Simulation summary

gas-phase dissociative electron attachment e⁻ + CoCp(PMe3) → Co(PMe3)⁻ (as loosely held pieces) + Cp / PBE0-D3(BJ)//ωB97X-D3(BJ) (remark: not checked against measurements) / 0 K thermochemical threshold energy 3.69 eV
the gas-phase dissociative electron attachment e⁻ + TiCl2(NEtMe) → TiCl2 + NEtMe⁻ / CCSD(T)//ωB97X-D3(BJ) (remark: not checked against measurements) / 0 K thermochemical threshold energy 3.07 eV